DFT results

[PBEsol] Al2PAs in No. 29: softest optical mode frequency at q = 0 (negative if unstable) = 90.43 cm⁻¹
[TASK] BaSrSnTiO6 in No. 216: theoretical band gap = 3.96 eV
[SG4] MgPdF4, (010) film, about 13 Å thick ({110} on the underlying tetragonal axes): electron work function = 6.13 eV
[HSE06] intermetallic Ir2Sn in No. 62: theoretical band gap = 0.00 eV